DFT results

PBEsol predicts that the solute element Ag at the (111)-oriented free surface of copper (space group Fm-3m) (unreconstructed stepped (332) surface, 11.7 Å wide terraces, close-packed B steps with triangular microfacets, one first-layer Cu at the terrace center replaced by Ag every 7.6 Å parallel to the step) has a vertical distance above the unrelaxed terrace plane of 0.22 Å and a minimum Ag-Cu distance of 2.58 Å.

PBEsol predicts that the solute element Ag at the (111)-oriented free surface of nickel (space group Fm-3m) (silver adatom in a threefold fcc hollow of the terrace, coverage of one atom per 7.3 Å of step, on unreconstructed vicinal (332) with terraces of width 11.3 Å and close-packed B steps exposing triangular microfacets) has a vertical distance above the unrelaxed terrace plane of 2.04 Å and a minimum Ag-Ni distance of 2.53 Å.

PBEsol predicts that adsorbed atomic H on the (111) surface of Pt (space group Fm-3m) (unreconstructed, with the A step (close-packed, with a square microfacet), on the vicinal (557) surface with terraces 13.6 Å wide, one H per 8.3 Å of step, with H in the terrace's middle, in an fcc hollow, bonded to 3 Pt of the terrace) has a vertical distance above the unrelaxed terrace plane of 0.95 Å and a minimum H-Pt distance of 1.84 Å.

PBEsol gives the solute Cu on the (0001) surface of Ru (space group P63/mmc) (unreconstructed, with the A step (close-packed, with a square microfacet), on the vicinal (01-19) surface with terraces 10.5 Å wide on average, between A and B steps in turn, one Cu per 8.1 Å of step, with Cu as an adatom on the terrace, in an fcc hollow) a vertical distance above the unrelaxed terrace plane of 1.91 Å and a minimum Cu-Ru distance of 2.51 Å.

PBEsol predicts that the solute element Ni at the (111)-oriented free surface of rhodium metal (space group Fm-3m) (Ni adsorbed at a threefold hcp site on the terrace, one every 8.0 Å along the step direction, unreconstructed (332) vicinal with 12.3 Å wide terraces and close-packed type-B steps (triangular microfacets)) has a vertical distance above the unrelaxed terrace plane of 1.69 Å and a minimum Ni-Rh distance of 2.36 Å.

PBEsol predicts that the solute element Sn at the (110)-oriented free surface of molybdenum (space group Im-3m) (surface: vicinal (5 4 -1) (no reconstruction), step-edge direction: [1-11], terrace width: 11.5 Å, coverage: 1 Sn per 8.1 Å of step, Sn site: terrace adatom) has a vertical distance above the unrelaxed terrace plane of 2.11 Å and a minimum Sn-Mo distance of 2.72 Å.

PBEsol predicts that atomic chlorine adsorbed on the (111) surface of elemental silver (space group Fm-3m) (fcc-hollow Cl, 3-fold coordinated by terrace Ag in the middle of a terrace 14.1 Å across, non-reconstructed (557) slab with close-packed A-type edges (square microfacets), 8.6 Å of step per adsorbate) has a vertical distance above the unrelaxed terrace plane of 1.94 Å and a minimum Cl-Ag distance of 2.59 Å.